According to r²SCAN, Ga3BP4 [P-4m2] has a hole mass (harmonic mean over directions) of 0.242 m_e.
According to DFT-LDA, ScAl4Sb3P2 [P1] has a theoretical band gap of 1.04 eV.